Calculated properties

- intermetallic TaMnRuSn in F-43m: r2SCAN (remark: signs depend on the cell's orientation) piezo coefficient d14 -3.9 pC/N
- Mn3SiS2F6 in C2: r2SCAN+U and HSE06 (remark: signs depend on the cell's orientation) piezo coefficient d14 7.6 pC/N, piezo coefficient d16 -13.5 pC/N, piezo coefficient d21 -3.4 pC/N, piezo coefficient d22 3.6 pC/N, piezo coefficient d23 -2.0 pC/N, piezo coefficient d25 7.5 pC/N
- YInTeSe in R3m: r2SCAN+rVV10 and r2SCAN (remark: signs depend on the cell's orientation) piezo coefficient d15 26.2 pC/N, piezo coefficient d22 -1.7 pC/N, piezo coefficient d31 10.0 pC/N, piezo coefficient d33 10.1 pC/N
- CaFe2Si4O12 in C2: r2SCAN+U and HSE06 (remark: signs depend on the cell's orientation) piezo coefficient d34 -1.1 pC/N, piezo coefficient d36 2.1 pC/N
- AgGaP2S6 in C2: r2SCAN+rVV10 and r2SCAN (remark: signs depend on the cell's orientation) piezo coefficient d34 1.6 pC/N, piezo coefficient d36 -0.2 pC/N
- ZnInPS in R3m: r2SCAN (remark: signs depend on the cell's orientation) piezo coefficient d15 -0.4 pC/N, piezo coefficient d22 0.8 pC/N, piezo coefficient d31 0.3 pC/N, piezo coefficient d33 0.7 pC/N
- V4SiTe4S4 in F-43m: r2SCAN and PBEsol+U (remark: signs depend on the cell's orientation) piezo coefficient d14 -0.8 pC/N
- BiGaTeO6 in P312: r2SCAN (remark: signs depend on the cell's orientation) piezo coefficient d14 -4.7 pC/N, piezo coefficient d22 3.8 pC/N
- Ga3AsS3 in Cm: r2SCAN (remark: signs depend on the cell's orientation) piezo coefficient d31 0.3 pC/N, piezo coefficient d32 1.6 pC/N, piezo coefficient d33 -1.2 pC/N, piezo coefficient d35 -1.8 pC/N
- Ge2ON2 in Cmc21: r2SCAN (remark: signs depend on the cell's orientation) piezo coefficient d15 7.5 pC/N, piezo coefficient d24 1.0 pC/N, piezo coefficient d31 0.9 pC/N, piezo coefficient d32 -0.9 pC/N, piezo coefficient d33 -1.4 pC/N
- Cu2GeO3 in Cc: r2SCAN (remark: signs depend on the cell's orientation) piezo coefficient d11 12.2 pC/N, piezo coefficient d12 -3.3 pC/N, piezo coefficient d13 -1.6 pC/N, piezo coefficient d15 -8.3 pC/N, piezo coefficient d24 -18.2 pC/N, piezo coefficient d26 -10.1 pC/N
- CaFeOSe in Cmc21: r2SCAN and HSE06 (remark: signs depend on the cell's orientation) piezo coefficient d15 -8.7 pC/N, piezo coefficient d24 -9.9 pC/N, piezo coefficient d31 0.7 pC/N, piezo coefficient d32 -4.0 pC/N, piezo coefficient d33 0.7 pC/N
- BaAg2TiSe3S in P1: r2SCAN+rVV10 and r2SCAN (remark: signs depend on the cell's orientation) piezo coefficient d21 3.0 pC/N, piezo coefficient d22 2.5 pC/N, piezo coefficient d23 -5.1 pC/N, piezo coefficient d24 -5.2 pC/N, piezo coefficient d25 0.5 pC/N, piezo coefficient d26 19.3 pC/N
- bismuth iron oxide (Bi3FeO7) in P21: r2SCAN+U and PBEsol+U (remark: signs depend on the cell's orientation) piezo coefficient d34 -1.4 pC/N, piezo coefficient d36 0.9 pC/N
- magnesium zinc oxide (Mg2ZnO3) in Cmc21: r2SCAN (remark: signs depend on the cell's orientation) piezo coefficient d15 -8.6 pC/N, piezo coefficient d24 -8.4 pC/N, piezo coefficient d31 -7.8 pC/N, piezo coefficient d32 -7.9 pC/N, piezo coefficient d33 18.1 pC/N
- langasite-type SNGS: r2SCAN (remark: signs depend on the cell's orientation) piezo coefficient d11 -4.5 pC/N, piezo coefficient d14 0.2 pC/N; vs observed: piezoelectric coefficient d14 = -0.8 pC/N (Ca3Ga2Ge4O14 type, single crystal)
- barium yttrium aluminum sulfide (Ba2YAlS5) in Cmc21: r2SCAN+rVV10 and r2SCAN (remark: signs depend on the cell's orientation) piezo coefficient d15 1.1 pC/N, piezo coefficient d24 3.2 pC/N, piezo coefficient d31 -1.2 pC/N, piezo coefficient d32 7.7 pC/N, piezo coefficient d33 -4.7 pC/N
- Zn3SeS2 in Cc: r2SCAN (remark: signs depend on the cell's orientation) piezo coefficient d11 0.7 pC/N, piezo coefficient d12 -0.7 pC/N, piezo coefficient d13 0.0 pC/N, piezo coefficient d15 0.9 pC/N, piezo coefficient d24 1.1 pC/N, piezo coefficient d26 -1.4 pC/N
- AgInGa4Te8 in C2: r2SCAN+rVV10 and r2SCAN (remark: signs depend on the cell's orientation) piezo coefficient d34 -2.0 pC/N, piezo coefficient d36 0.3 pC/N
- Bi2TeSe2 in R3m: r2SCAN+rVV10 and r2SCAN (remark: signs depend on the cell's orientation) piezo coefficient d15 -20.8 pC/N, piezo coefficient d22 7.1 pC/N, piezo coefficient d31 0.9 pC/N, piezo coefficient d33 -13.8 pC/N
- zirconium phosphate sulfate in Cc: r2SCAN (remark: signs depend on the cell's orientation) piezo coefficient d31 0.1 pC/N, piezo coefficient d32 -0.1 pC/N, piezo coefficient d33 -0.1 pC/N, piezo coefficient d35 1.2 pC/N
- ordered ZnTe0.2Se0.8 in R3m: r2SCAN (remark: signs depend on the cell's orientation) piezo coefficient d15 0.5 pC/N, piezo coefficient d22 0.5 pC/N, piezo coefficient d31 0.3 pC/N, piezo coefficient d33 -0.2 pC/N
- FeVSbO6 in P42nm: r2SCAN+U and HSE06 (remark: signs depend on the cell's orientation) piezo coefficient d15 0.2 pC/N, piezo coefficient d31 0.2 pC/N, piezo coefficient d33 0.7 pC/N
- BaGa2SiSe6 in P1: r2SCAN+rVV10 and r2SCAN (remark: signs depend on the cell's orientation) piezo coefficient d11 -0.9 pC/N, piezo coefficient d12 1.2 pC/N, piezo coefficient d13 2.1 pC/N, piezo coefficient d14 0.3 pC/N, piezo coefficient d15 -29.5 pC/N, piezo coefficient d16 4.5 pC/N